DFT results

Compound	System	Theory	Remark	Quadrupole coupling C_Q of ¹⁷O [MHz]
a-InGaZnO$_4$ cooled at a rate of 270 × 10¹² K/s	O atom (bonded to 2 In and 1 Ga; 3.21 Å from the defect) at interstitial H (charge -1; as H on metal; nearest metals Ga at 1.7 Å, Zn at 1.8 Å, Zn at 2.6 Å, In at 3.0 Å and Ga at 3.1 Å)	HSE06 on r2SCAN geometries	such values missed their lab check; a learned potential made the glass; usually not the lowest form at this charge	5.35